Computed values

Q: What does r2SCAN+U give for triclinic NaCoTaO4 in P1, No. 1?
A: The E_form is -2.44 eV/atom.

Q: What does r2SCAN+rVV10 give for monoclinic InSnSiN3 in Pm, No. 6?
A: The mass density is 4.59 g cm⁻³, the E_hull (compound itself excluded from the hull) is 134 meV/atom, the energy of cohesion is 4.66 eV/atom and the density of states at the Fermi energy is 0.17 per eV per atom.